According to DFT-PBEsol, triclinic Sn2SiGeO8 (P1) (remark: doubtful) has a hole eff. mass (directional harmonic avg.) of 5.176 m_0.

At the DFT-PBEsol level, orthorhombic HfSnSi2O8 (Immm) shows a hole eff. mass (directional harmonic avg.) of 1.522 m_0, a modulus of rigidity (Hill average) of 130.9 GPa, a Hill Young's modulus EH of 334.1 GPa, a highest zone-center phonon frequency of the computed cell of 861.6 cm^-1, a Hill-averaged Poisson ratio of 0.276 and a longitudinal sound velocity vl (polycrystalline) of 7.986 km s⁻¹.

At the DFT-PBEsol level, monoclinic Al4In2PAs5 (Pm) shows a hole eff. mass (directional harmonic avg.) of 0.192 m_0 and an energy relative to the composition-weighted average of In6PAs5 and Al6PAs5 in their Pm forms of 11.51 meV/atom.

According to DFT-r2SCAN, K2NaSbS4 (I-42m) has a hole eff. mass (directional harmonic avg.) of 1.450 m_0, a modulus of rigidity (Hill average) of 7.39 GPa, a Hill Young's modulus EH of 19.73 GPa, a highest zone-center phonon frequency of the computed cell of 369.4 cm^-1, a Hill-averaged Poisson ratio of 0.336 and a longitudinal sound velocity vl (polycrystalline) of 3.317 km s⁻¹.

According to DFT-r2SCAN, an ultrathin sheet of lead bismuth telluride (PbBi2Te4) has a hole eff. mass (directional harmonic avg.) of 0.280 m_0.

At the DFT-PBEsol level, monoclinic indium gallium aluminum phosphide (InGa2Al3P6) (Cm) shows a hole eff. mass (directional harmonic avg.) of 0.290 m_0.

At the DFT-PBE level, cubic B4P3N (P-43m) shows a hole eff. mass (directional harmonic avg.) of 0.280 m_0, a modulus of rigidity (Hill average) of 182.2 GPa, a Hill Young's modulus EH of 412.3 GPa, a highest zone-center phonon frequency of the computed cell of 861.4 cm^-1, an energy relative to the composition-weighted average of BN and BP in their F-43m forms of 341.8 meV/atom and a Hill-averaged Poisson ratio of 0.131.

At the MS2 level, orthorhombic In3P2As (Imm2) shows a hole eff. mass (directional harmonic avg.) of 0.093 m_0.